orthorhombic HoIrGe (Pnma) | r²SCAN | shear modulus: 72.2 GPa | Young's modulus of elasticity: 187 GPa | Poisson's ratio ν: 0.29 | calculated density: 13 g/cm3 | bulk modulus: 149 GPa | universal anisotropic index: 0.33
rhombohedral Li2Cd(CO3)2 (R-3) | r2SCAN + spin-orbit coupling | band gap E_g including spin-orbit coupling (r2SCAN): 3.95 eV